| crystal | case | functional | remark | result |
|---|---|---|---|---|
| GaN(11-20) surface without adsorbates | neutral Ca atom on Ga's site, A = 1.14 nm² per surface cell | rev-vdW-DF2//r2SCAN+rVV10 | r2SCAN+rVV10 missed its lab check; includes a rearrangement of the surface | segregation energy to the first atomic layer from the fifth (negative values favor segregation) -2.31 eV |
| GaN(11-20) surface without adsorbates | neutral S atom on N's site, A = 1.14 nm² per surface cell | RPBE//r2SCAN+rVV10 | r2SCAN+rVV10 missed its lab check; may include the trapping of the dopant's carrier | segregation energy to the first atomic layer from the fifth (negative values favor segregation) -2.37 eV; E_seg from atomic layer 5 to atomic layer 2 (negative if favourable) -0.94 eV; segregation energy, E(atomic layer 3) − E(atomic layer 5) -0.35 eV; energy of segregation from the 5th to the 4th atomic layer (negative when favoured) -0.06 eV |